First-principles data

| Formula | Symmetry | System | Theory | Remark | Result |
|---|---|---|---|---|---|
| CrNi₃Pd₄ | C2/m | - | r²SCAN | - | density of states at the Fermi level 1.03 per eV per atom |
| Ag₂Rb₂Te₄U | C2/m | - | r²SCAN+rVV10 | - | calculated minimum vertical gap between the valence and conduction bands 0.56 eV |
| film of tetragonal Pd₄S(110) on orthorhombic Si₂N₂O(100) | - | - | r²SCAN+rVV10 | this method failed a lab check: work of separation | work of interfacial separation 1.87 J/m^2 |
| AlSr₂Zn | R3m | - | r²SCAN+rVV10 | - | magnitude of CQ(Al) 6.53 MHz; highest nuclear quadrupole resonance frequency of aluminum 1.96 MHz |
| glassy O₄₅.₄₅Si₃₆.₃₆N₁₈.₁₈ | - | Si on the O site, mean across sites, Fermi energy at the valence band edge, μ_Si from the element and the other chemical potential from the O₂ molecule | r²SCAN | the same calculation in HSE06 failed its lab check in oxides; a learned potential made the glass | ΔEf (charge state +2) 5.88 eV; ΔEf (charge state +1) 6.45 eV; ΔEf (charge state 0) 7.59 eV; ΔEf (charge state -1) 10.57 eV; ΔEf (charge state -2) 14.50 eV |
| Cs₅I₄N₂ | P2/m | - | r²SCAN+rVV10 | - | convex hull distance ΔE_hull 32 meV atom⁻¹; cohesive energy of the solid 3.11 eV/atom; D_calc 4.19 g cm⁻³; formation enthalpy with spin-orbit coupling -1.350 eV/atom |
| K₂PuSe₃ | C2/m | - | r²SCAN+rVV10 | - | calculated band-gap energy (incl. SOC) 0.42 eV |
| AgHg2PO4 | Pbam | - | r²SCAN | - | zz component of the Hg electric-field-gradient tensor in its principal axis system -31.6 ×10²¹ V/m²; mercury electric field gradient (EFG) asymmetry parameter 0.12; magnitude of CQ(Hg) 296 MHz; highest nuclear quadrupole resonance frequency of mercury 148 MHz |
| Ba₆I₃IrTe₂ | C2/m | - | r²SCAN+rVV10 | - | D(EF) with spin-orbit interaction 0.31 per eV per atom |
| CCoNiSc₂ | P4/mmm | - | r²SCAN with spin–orbit coupling | - | orbital magnetic moment of scandium with spins along c -0.006 μ_B; orbital magnetic moment of carbon with spins along c -0.003 μ_B; local orbital moment on Sc for spin quantisation along the a axis -0.006 μ_B; local orbital moment on Co for spin quantisation along the a axis 0.029 μ_B |
| Ga₂PdRh₄Sc | P4/mmm | - | r²SCAN with spin–orbit coupling | - | orbital magnetic moment of rhodium with spins along c 0.023 μ_B; orbital magnetic moment of palladium with spins along c 0.038 μ_B; local orbital moment on Rh for spin quantisation along the a axis 0.019 μ_B |
| BaCo0.75Mg0.25F4 | Cc | random alloy | r²SCAN+U | - | volume 14.8 Å3/atom |
| TlOsO4 | I41/a | - | r²SCAN | - | zz component of the Os electric-field-gradient tensor in its principal axis system -12.6 ×10²¹ V/m²; osmium electric field gradient (EFG) asymmetry parameter 0.00; magnitude of CQ(Os) 262 MHz; highest nuclear quadrupole resonance frequency of osmium 131 MHz |
| pyrochlore Hf₂La₂O₇ | - | Nb replacing Hf | r²SCAN with HSE06 band edges | - | charge-state transition level (-3/-2) referenced to the VBM 5.01 eV; charge-state transition level (-3/-2) under the CBM 0.97 eV |
| B₂CuO₁₆S₄ | P1̄ | evaluated at temperature T = 300 K | r²SCAN | - | grain-interior phonon thermal conductivity parallel to a at 100 nm grain size 0.99 W m-1 K-1; b-axis κph within one 100 nm crystallite 2.5 W m-1 K-1; intragrain lattice thermal conductivity along c for a grain size of 100 nm 1.8 W m-1 K-1 |
| P-62m TaN(11-20) on Fm-3m TaC(100) | - | - | r²SCAN+rVV10 | - | work function of TaN minus that of TaC 1.55 eV |